With r2SCAN meta-GGA, we obtain for the bound vacancy–nitrogen pair in Ti (titanium) [P6_3/mmc] (N coordinated by 6 Ti) a d_min(N-Ti) of 2.05 Å, a separation between N and the nearest non-vacant Ti site of the ideal lattice of 2.03 Å and a separation between the nitrogen atom and the closest vacant titanium lattice site of 3.8 Å.